{"formula": "MnCsF4", "sg": "P4/n", "xc": "r²SCAN+U", "formation energy per atom [eV/atom]": -2.98}